1. Y3PtIn5 in #189, (10-10) slab, 19.2 Å thin film: HSEsol work function Φ 3.78 eV
2. MgZn6O7 in #160, neutral missing O atom (v_O) (site 5 of 7), 42-atom host supercell, chemical potentials taken from the elemental phases: r²SCAN+D3(BJ) formation enthalpy 4.16 eV
3. CaPdPtGe2 in #129: r2SCAN ΔEf -0.80 eV atom⁻¹
4. LaPt2B in #153, Ba on the La site (Ba_La), 1 of 9 replaced: HSE06 electronic density of states near the Fermi level (within about 0.4 eV) 0.229 states/eV per atom